formula; space group; case; theory; result
ZnHf3N; Cmcm; (010) slab, Zn-terminated, with 2 Hf beneath; r²SCAN; outward displacement of the outermost Zn atoms relative to the slab centre 0.26 Å
NbS4; C2/c; (010) slab, S-terminated, with 2 S beneath; r2SCAN+rVV10; outward displacement of the outermost S atoms relative to the slab centre 0.02 Å
Fe6Si; R-3m; (0001) slab, terminated by half a layer of Si, with Fe beneath; r²SCAN; outward displacement of the outermost Si atoms relative to the slab centre -0.26 Å
VSnMnF6; P-31c; (10-10) slab, terminated by half a layer of Sn2F4, with MnV beneath; r2SCAN+U; outward displacement of the outermost Sn atoms relative to the slab centre 0.04 Å
rock-salt AgF; Fm-3m; (111) surface, ending in half a plane of F over Ag; r²SCAN; outward displacement of the outermost F atoms relative to the slab centre -0.41 Å
Ruddlesden–Popper Ru3Sr4O10; Cmce; (100) slab, O-terminated, with Sr beneath; r²SCAN; outward displacement of the outermost O atoms relative to the slab centre -0.01 Å
NaCl-type YS; -; (111) slab, terminated by half a layer of S, with Y beneath; r²SCAN; outward displacement of the outermost S atoms relative to the slab centre -0.09 Å
In6PtSr; P4/mmm; (102) slab, In-terminated, with In and In beneath; r²SCAN; outward displacement of the outermost In atoms relative to the slab centre -0.33 Å
Al3In2Ba3; P6_3/mmc; (0001) slab, terminated by half a layer of Ba, with In beneath; r²SCAN; outward displacement of the outermost Ba atoms relative to the slab centre -0.70 Å
ε-TiO; -; (10-10) slab, O-terminated, with Ti beneath; r²SCAN; outward displacement of the outermost O atoms relative to the slab centre 0.10 Å
B2 AlNi; -; (100) slab, terminated by half a layer of Al, with Ni beneath; r²SCAN; outward displacement of the outermost Al atoms relative to the slab centre -0.14 Å
B2 ZnY; -; (110) slab, ZnY-terminated, with ZnY beneath; r²SCAN; "outward displacement of the outermost Y atoms relative to the slab centre -0.03 Å; outward displacement of the outermost Zn atoms relative to the slab centre -0.12 Å"